DFT results

Within B3LYP, BiSb3Se3Te3 (#160) (+0.8% uniaxial strain along [100]) is found to have a theoretical band gap of 0.93 eV.